Simulation summary

GGA-PBEsol run on arsenic telluride, free-standing 2D crystal finished: ionization potential (IP) = 4.84 eV
GGA-PBE run on MnZnTe2 in R-3m, +2.4% uniaxial strain along [0001] finished: magnetic moment per atom = 0.93 μB per atom
rigid-ion Morse (force field) run on ordered Zr0.5Ti0.5O2 in P-4m2, at 6 gigapascals finished: average volume per atom = 10.7 Å^3/atom
DFT-LDA run on α-quartz SiO2 in P3221 (remark: doubtful: it includes the strain energy of another functional's geometry) finished: energy per atom referenced to the P6222 structure = -21.11 meV/atom